Simulation summary

Pt4Pd4Bi (I4/mmm), (100) surface, 12.7 Å film by HISS => work function 4.8 eV
tetragonal Au$_{8}$Ag (110) (I4/mmm), 18.3 Å thick by DFT-HSE06 => work function 4.9 eV
monoclinic Pt$_{7}$Cu$_{5}$ (010) (C2/m), 12.1 Å thick by WC => work function 5.0 eV
monoclinic Pt$_{3}$Si (010), 3.9 Å thick by DFT-PBEsol => work function 5.2 eV
ScGaAl, (001) film, about 8 Å thick, orientation given in the ordered crystal's axes, with cadmium in place of the outermost gallium by DFT-HSE06 => work function 3.7 eV
Mg4YPt2 (P42/mnm), (001) surface, 4.4 Å film by DFT-HSE06 => work function 3.6 eV
tetragonal Ga$_{6}$Sn (101) (P4/nbm), 9.4 Å thick by WC => work function 4.2 eV
MgSc3Zn (Cmcm), (010) surface, 9.5 Å film by DFT-PBEsol => work function 3.3 eV
NbMo, (110) film, ~9 Å thick by DFT-PBEsol => work function 4.5 eV
rhombohedral Ti$_{3}$InS$_{6}$ (11$\bar{2}$0) (R$\bar{3}$), 8.7 Å thick by DFT-PBEsol => work function 5.2 eV
tetragonal ScCo$_{4}$Sb$_{2}$ (100) (P4$_{2}$/mnm), 10.9 Å thick by BEEF-vdW => work function 4.7 eV
monoclinic SnMoSe$_{4}$ (Cm), sheet, 4-layer by rVV10 => work function 5.5 eV
hexagonal SrPdSb (11$\bar{2}$0) (P6$_{3}$/mmc), 6.7 Å thick by BEEF-vdW => work function 3.9 eV
rhombohedral SrNiCu$_{2}$Ga$_{4}$ (10$\bar{1}$0) (R$\bar{3}$m), 3.6 Å thick by AM05 => work function 3.7 eV
hexagonal ScPt$_{2}$Zn (11$\bar{2}$0) (P6$_{3}$/mmc), 10.6 Å thick by DFT-HSE06 => work function 4.3 eV
cubic Rb$_{2}$TaCl$_{6}$ (111) (Fm$\bar{3}$m), 17.2 Å thick by DFT-r2SCAN => work function 3.3 eV
Cr$_{3}$Co, (001) film, film thickness ~8 Å, {110}-oriented with respect to the parent cubic axes, Cu in place of the outermost Co by vdW-DF2 (remark: doubtful) => work function 5.1 eV
fluorite-type PtSn$_{2}$ (311), 5.8 Å thick by r²SCAN+rVV10 (remark: doubtful) => work function 4.6 eV
tetragonal Ta$_{5}$Rh$_{4}$Pt (110) (P4/mmm), 6.0 Å thick by DFT-HSE06 => work function 4.5 eV
Hf3Ti2In (Cmmm), (010) surface, 13.2 Å film by DFT-r2SCAN => work function 4.0 eV
orthorhombic ScPdIn$_{2}$ (001) (Cmcm), 10.9 Å thick by HSE12s (remark: doubtful: the differences between the cells may be largely numerical noise or rounding) => work function 4.0 eV
orthorhombic manganese (001) (Cmcm), 13.1 Å thick by DFT-HSE06 (remark: doubtful) => work function 4.5 eV [lab value: Mn (I-43m): work function = 3.83 eV (recommended value)]
orthorhombic YIrSn (001) (Pnma), 11.9 Å thick by DFT-PBEsol => work function 3.4 eV
tetragonal La$_{5}$NS$_{4}$ (110) (I4/mmm), 11.5 Å thick by r²SCAN+rVV10 => work function 1.9 eV
Ti$_{2}$GaC MAX phase (10$\bar{1}$0) (P6$_{3}$/mmc), 5.3 Å thick by DFT-PBEsol => work function 4.4 eV
tetragonal CaFeNiAs$_{2}$ (100) (I$\bar{4}$m2), 7.9 Å thick by DFT (LDA) (remark: not the ground state) => work function 4.5 eV
orthorhombic Pd$_{2}$Ge$_{3}$ (001) (Pnma), 12.6 Å thick by optB88-vdW => work function 4.7 eV
tetragonal SrMgPd$_{2}$Ga (100) (I$\bar{4}$m2), 4.2 Å thick by r²SCAN+SOC => work function 3.1 eV
hexagonal ZrAgAl (11$\bar{2}$0) (P6$_{3}$/mmc), 9.1 Å thick by DFT-PBEsol => work function 4.5 eV
orthorhombic Fe$_{5}$CoPt$_{4}$ (110) (Pmmm), 8.6 Å thick by optB88-vdW => work function 5.0 eV
tetragonal SrCa$_{2}$Ga$_{2}$ (100) (P4/mbm), 12.3 Å thick by DFT-HSE06 => work function 2.5 eV
hexagonal NiZn$_{2}$Al$_{6}$ (10$\bar{1}$0) (P$\bar{6}$2m), 11.9 Å thick by DFT-HSE06 => work function 4.5 eV